{"compound": "orthorhombic Cr₄Tc₂NiAl₂B₆", "space_group": "#65", "method": "DFT (PBEsol)", "net magnetization [Bohr magnetons per atom]": 0.00}
{"compound": "triclinic BaAl₂TeO₆", "space_group": "#2", "method": "DFT (r2SCAN)", "calculated density [g/cm³]": 5.04, "E_compound − E_competing phases [meV per atom]": 63, "E_coh [eV per atom]": 5.50}
{"compound": "monoclinic GaRuO₄", "space_group": "#14", "method": "DFT (r2SCAN)", "net magnetization [Bohr magnetons per atom]": 0.00}
{"compound": "Pb11Mg18O40", "space_group": "C2/m", "method": "DFT (r2SCAN)", "ΔEf [eV per atom]": -2.00}
{"compound": "orthorhombic WNiCu₂", "space_group": "#25", "method": "a learned potential, harmonic, on a structure that the potential relaxed and DFT didn't", "lowest zone-center optical phonon frequency (MLIP, imaginary shown as negative) [1/cm]": 11, "ML-potential frequency of the top Gamma-point phonon excluding the LO shift [1/cm]": 286, "lowest cell-doubling zone-boundary phonon frequency (MLIP, imaginary modes shown as negative) [1/cm]": 5, "MLIP minimum phonon frequency ω_min (negative if imaginary, otherwise 0) [1/cm]": 0, "highest phonon frequency from a machine-learned interatomic potential [1/cm]": 295, "average vibrational frequency calculated with a machine-learned force field [1/cm]": 171}
{"compound": "V3(BO3)2", "space_group": "Pnnm", "system": "double counting: following, bands: r2scan, kelvin: 600", "method": "r2SCAN+DMFT at 600 K", "magnetic-ion PDOS normalized to the total DOS at the poorer DMFT gap edge (0 when the gap is absent or determined by a wide band) [%]": 72}
{"compound": "rhombohedral K₉Sr₂Si₃O₁₂(NO₃)", "space_group": "#146", "method": "DFT (r2SCAN)", "ΔEf [eV per atom]": -2.24}
{"compound": "W6Co6Si", "space_group": "R-3m", "method": "DFT (r2SCAN)", "atomic volume [Å3/atom]": 12.6}
{"compound": "cubic Rh₂Si", "space_group": "#225", "method": "DFT (PBEsol)", "modulus of elasticity in shear [GPa]": 51, "modulus of elasticity in tension [GPa]": 144}
{"compound": "rhombohedral MnHfO₃", "space_group": "#148", "method": "DFT (r2SCAN)", "calculated density [g/cm³]": 7.72, "E_compound − E_competing phases [meV per atom]": 54, "E_coh [eV per atom]": 6.61}
{"compound": "triclinic In₄As₂Se₃", "space_group": "#1", "method": "r2SCAN+rVV10", "ΔEf [eV per atom]": -0.53}
{"compound": "BaIrTe3", "space_group": "P4/nmm", "method": "DFT (r2SCAN)", "atomic volume [Å3/atom]": 32.7}